{"compound": "4H-SiC", "space_group": "P63mc", "system": "C on Si's site next to F on C's site, 4H polytype, charge +2, spin 1/2, on the hexagonal site of Si and the quasi-cubic site of C, about Cs symmetry, nucleus: C with 1 C at 1.57 Å and 3 Si at 1.92 to 1.97 Å, 1.57 Å from the atom with the most spin", "method": "r²SCAN on HSE06 geometries", "remark": "in a test radical the isotropic part was over 25% off the all-electron value", "¹³C isotropic hyperfine parameter a_iso [MHz]": -21.0, "dipolar ¹³C hyperfine coupling constant T (A∥ = a_iso + 2T) [MHz]": -0.57}
{"compound": "cubic diamond (carbon)", "system": "substitutional Mo (Mo_C), charge 0, spin 1, about Td symmetry, nucleus: C with 4 C at 1.50 to 1.56 Å, 2.59 Å from the atom with the most spin, mean of 12 alike", "method": "DD-PBE0 on HSE06 geometries", "¹³C isotropic hyperfine parameter a_iso [MHz]": 21.1, "dipolar ¹³C hyperfine coupling constant T (A∥ = a_iso + 2T) [MHz]": 1.64, "N↑ − N↓ in the atom's Voronoi cell [electrons]": 0.025}